Computed values

[rSCAN] In4Au in C2/m, (1 0 0) face, 12.1 Å slab: workfunction = 4.21 eV
[DFT (PBE)] HfSnSe3S, sheet: workfunction = 6.06 eV
[DFT-LDA] NbSSe in P-3m1, 2D sheet, N = 2 layers: workfunction = 5.88 eV
[SCAN] pyrite-type platinum diphosphide in Pa-3, (0 0 1) face, 8.5 Å slab: workfunction = 5.39 eV